With r2SCAN+rVV10, we obtain for GaSe₃Sn (space group Cmc2₁) an interlayer spacing in the crystal of 10.29 Å and a shortest interatomic distance between layers of 3.81 Å.
With r2SCAN with HSE06 band edges, we obtain for F on O's site in MgAl2TiO6 (space group R3) (site 9b at 0.06 0.7 0.28) (remark: further charges may be stable) an unpaired electron count at charge +1 of 0.00 and an unpaired electron count at charge 0 of 1.
With r2SCAN+rVV10, we obtain for Sr2CuAl (space group R3m) a distance between the nearest copper and aluminum atoms of 2.54 Å, a distance between the nearest strontium and copper atoms of 3.29 Å and a distance between the nearest strontium and aluminum atoms of 3.30 Å.
Calculations on the interchange of one Mo atom and one Zr atom in zirconium molybdate (space group C2/m) (charge: 0) with r2SCAN+rVV10 yield a total energy change on exchanging the positions of two nearby atoms of 2.65 eV.